Task: estimate the r2SCAN result for Pt3Bi on amorphous Al2O3 (remark: a learned potential made the glass; this method failed a lab check: effective work function on HfO₂).
Answer: eWF 4.486 eV

Q: What does r2SCAN give for largely disordered Sr on amorphous ZrO2 with 4.5 O/nm² between them (remark: a learned potential made the glass; this method failed its lab check)?
A: The eWF is 3.456 eV.

Task: estimate the r2SCAN result for crystalline Pd3W on amorphous HfO2 with 7 O/nm² between them (remark: a learned potential made the glass; this method failed its lab check).
Answer: eWF 6.102 eV

Q: What does r2SCAN give for largely disordered TiZr on alumina, interfacial oxygen 4.5 nm⁻² (remark: a learned potential made the glass; this method failed its lab check)?
A: The eWF is 3.351 eV.

Q: What does r2SCAN give for AgOs on amorphous HfSiO4 (remark: a learned potential made the glass; this method failed a lab check: effective work function on HfO₂)?
A: The eWF is 4.171 eV.

Q: What does r2SCAN give for Ga3Ir on zirconia (remark: a learned potential made the glass; this method failed a lab check: effective work function on HfO₂)?
A: The eWF is 3.782 eV.

Q: What does r2SCAN give for largely disordered zinc on alumina, interfacial oxygen 7 nm⁻² (remark: a learned potential made the glass; this method failed its lab check)?
A: The eWF is 4.736 eV.

Task: estimate the r2SCAN result for crystalline TaZr on hafnium silicate, interfacial oxygen 7 nm⁻² (remark: a learned potential made the glass; this method failed its lab check).
Answer: eWF 4.017 eV

Q: What does r2SCAN give for largely disordered NiTa on zirconia, interfacial oxygen 2 nm⁻² (remark: a learned potential made the glass; this method failed its lab check)?
A: The eWF is 4.066 eV.

Task: estimate the r2SCAN result for Zr3Lu on amorphous HfO2 (remark: a learned potential made the glass; this method failed a lab check: effective work function on HfO₂).
Answer: eWF 3.335 eV

Task: estimate the r2SCAN result for La3Os on zirconia (remark: a learned potential made the glass; this method failed a lab check: effective work function on HfO₂).
Answer: eWF 3.550 eV

Q: What does r2SCAN give for ScTi on amorphous HfO2 (remark: a learned potential made the glass; this method failed a lab check: effective work function on HfO₂)?
A: The eWF is 3.349 eV.

Task: estimate the r2SCAN result for crystalline NiRu on zirconia, interfacial oxygen 4.5 nm⁻² (remark: a learned potential made the glass; this method failed its lab check).
Answer: eWF 5.026 eV

Task: estimate the r2SCAN result for crystalline beryllium on zirconia, interfacial oxygen 4.5 nm⁻² (remark: a learned potential made the glass; this method failed its lab check).
Answer: eWF 3.666 eV

Q: What does r2SCAN give for crystalline Mo3Nb on alumina, interfacial oxygen 2 nm⁻² (remark: a learned potential made the glass; this method failed its lab check)?
A: The eWF is 4.070 eV.

Task: estimate the r2SCAN result for largely disordered magnesium on alumina, interfacial oxygen 7 nm⁻² (remark: a learned potential made the glass; this method failed its lab check).
Answer: eWF 2.992 eV